Computed values

At the r²SCAN+U+rVV10 level, potassium manganese gold fluoride (K₂MnAuF₈) (space group C2/m) shows a magnetic moment of 0.00 μB/atom.
According to r²SCAN, Li10Ti3Si2O15 (space group Cc) has a magnetic moment of 0.00 μB/atom.